DFT results

alpha-SrSiO3 in C2/c by mBJ -> computed excess of the least direct gap over the band gap in mBJ 0.05 eV